Computed values

At the r2SCAN level, a neutral Sn interstitial in SnSi3Ge4 (I-42m) (32-atom cell, from the pure elements) (remark: doubtful) shows a formation energy of 4.45 eV. At the PBE+D3 level, a neutral indium-on-antimony antisite defect (In$_{Sb}$) in indium antimonide (InSb) (32-site supercell, μ_Sb at the Sb-rich limit) (remark: doubtful: it includes the strain energy of another functional's geometry) shows a formation energy of 1.31 eV. At the HSE06@PBE level, the Na$_3$HF$_2$(100) surface (#12) (5.0 Å thick layer) shows a calculated lowest direct bandgap of 4.420 eV. According to PBEsol, the MgHg$_2$Zn$_3$O$_6$(100) surface (#5) (5.1 Å thick layer) has a mean nearest-neighbour (NN) spacing of 1.907 Å, a geometric slab thickness excluding atomic radii of 3.586 Å and a minimum nearest-neighbour distance of 1.867 Å. According to PBEsol, a substitutional indium impurity at the silicon site (In$_{Si}$) (site 2 of 5) in ordered Si$_{2.5}$Ge$_{1.5}$C (#8) (site fraction 1/15) has a density of states N(E) averaged over approximately E$_F$ ± 0.4 eV of 0.140 states/eV per atom. According to r2SCAN, Sn substituting for In in InBi (F-43m) (1 in 16) has a density of states N(E) averaged over approximately E$_F$ ± 0.4 eV of 0.158 states/eV per atom. According to PBEsol, a thin film exposing the (11$\bar{2}$0) face of AlBAs$_2$ (~9 Å slab cut parallel to the {110} planes of the cubic parent structure) has a calculated lowest direct bandgap of 0.840 eV. At the TASK level, the neutral tin vacancy (V$_{Sn}$) in ZrTiSn$_2$S$_8$ (#12) (calculated in a cell of 24 atoms) shows a calculated widest DOS gap near the Fermi level E$_F$ of 1.013 eV and a calculated energy separation between the highest filled and lowest empty states of 1.013 eV. According to PBEsol, a neutral titanium-on-tantalum antisite defect (Ti$_{Ta}$) in Ta$_2$TiC$_3$ (#71) (calculated in a cell of 30 atoms) has a density of states N(E) averaged over approximately E$_F$ ± 0.4 eV of 0.298 states/eV per atom. At the PBEsol level, zincblende cadmium selenide (#216) shows a calculated E$_g$ of 0.48 eV. In the lab, CdSe (F-43m) shows a band gap of 1.71 eV (zinc blende). At the r2SCAN level, Cl substituting for Se in a sheet of WSeTe (1 in 12) (remark: doubtful) shows a workfunction of 3.97 eV. According to BLYP, the PtPdGe$_2$(010) surface (#26) (6.1 Å thick layer) (remark: doubtful: it includes the strain energy of another functional's geometry) has an E$_{surf}$ of 0.98 J m-2. According to PBEsol, Heusler ScCu$_2$In has an E$_{form}$ of -0.36 eV atom⁻¹. At the PET-MAD-S 1.6 (machine-learned potential) level, SrPb (#63) shows an E$_{form}$ of -0.73 eV atom⁻¹. At the r2SCAN level, the TiCu$_2$Al(110) surface (#99) (4.1 Å thick layer) shows an E$_{surf}$ of 1.62 J m-2. At the revPBE level, a substitutional zirconium impurity at the titanium site (Zr$_{Ti}$) (site 2 of 2) in Ti$_2$NbVO$_8$ (#1) (site fraction 1/6) shows a largest on-site spin moment of 1.532 μ_B. According to PBEsol, InB$_5$N$_6$ (#8) has an E$_{form}$ of -0.82 eV atom⁻¹. According to PBE, a thin film exposing the (001) face of nickel oxide (NiO) (roughly 8 Å in thickness, outermost Ni sites occupied by Cd) has a mean nearest-neighbour (NN) spacing of 1.991 Å, a thickness d from the bottommost to the topmost atom of 7.630 Å and a minimum distance d$_{min}$ from a substitution site to any atom in the rest of the slab of 2.285 Å. At the PET-MAD-S 1.6+D3(BJ) (machine-learned potential) level, Bi$_2$Sb$_2$Se$_3$Te$_3$ (#6) shows a compression modulus of 34 GPa. At the PBEsol level, ordered Ta$_{0.5}$Nb$_{0.5}$P (#25) (remark: doubtful: the average over energy may be far from the value at the Fermi level itself, and can even change the other way) shows a density of states N(E) averaged over approximately E$_F$ ± 0.4 eV of 0.235 states/eV per atom. According to PBE0@PBE, Hf$_3$GeO$_8$ (#12) has a calculated E$_g$ of 4.95 eV. At the RPBE level, the (001) surface of WMo2Si6 (C222) (19.9 Å film) (remark: doubtful: it includes the strain energy of another functional's geometry) shows an E$_{surf}$ of 1.80 J m-2. According to r²SCAN+rVV10, a nanosheet of SiSSe (#156) (number of layers: 1) (remark: doubtful) has a valence band maximum below the vacuum level of 5.87 eV. According to PBE+D3(BJ), a substitutional chromium impurity at the molybdenum site (Cr$_{Mo}$) in WMoSSe$_3$ (#156) (site fraction 1/4) (remark: doubtful) has a lattice constant a of 3.235 Å, a c-axis length of 12.55 Å, an average bond length at the dopant site (6 nearest neighbors) of 2.394 Å and a relative variation of the volume per atom of -0.971 %. At the PBEsol level, the (001) surface plane of carobbiite (potassium fluoride) (5.3 Å thick layer) shows a valence band maximum below the vacuum level of 6.00 eV. In the lab, KF (Fm-3m) shows an ionisation energy of 10.44 eV (photoelectric threshold). At the SevenNet-0 (machine-learned potential) level, the hcp silver(0001) surface (4.8 Å thick layer) shows an E$_{surf}$ of 0.77 J m-2. As measured, Ag (Fm-3m) has a mean surface energy of 1.14 J/m² (crystal-vapor). According to r²SCAN+rVV10, a substitutional silver impurity at the copper site (Ag$_{Cu}$) in cupric oxide (CuO) (#131) (25% Ag doping) (remark: doubtful: the average over energy may be far from the value at the Fermi level itself, and can even change the other way) has a density of states N(E) averaged over approximately E$_F$ ± 0.4 eV of 0.527 states/eV per atom. According to PBE, a substitutional tantalum impurity at the molybdenum site (Ta$_{Mo}$) in TiMo (#221) (site fraction 1/16) has a density of states N(E) averaged over approximately E$_F$ ± 0.4 eV of 1.432 states/eV per atom. According to PBEsol, the (010) surface of SiGe (Cm) (5.9 Å film, hydrogen-capped) has a centre-to-centre vertical distance between the film's highest and lowest atoms other than hydrogen of 3.920 Å and a shortest distance between non-H atoms of 2.343 Å. According to r2SCAN, the (110) surface plane of copper(II) selenide (CuSe) (#216) (3.8 Å thick layer) has an E$_{surf}$ of 0.46 J m-2. According to HSE06@PBE, the ordered Hf$_{0.5}$Zr$_{0.5}$O$_2$(110) surface (#88) (5.4 Å thick layer) has a valence band maximum below the vacuum level of 6.42 eV. According to PBE, a substitutional arsenic impurity at the silicon site (As$_{Si}$) (next to 1 Mo, 5 Si and 4 W) in ordered W$_{0.75}$Mo$_{0.25}$Si$_2$ (#65) (site fraction 1/24) has a density of states N(E) averaged over approximately E$_F$ ± 0.4 eV of 0.161 states/eV per atom.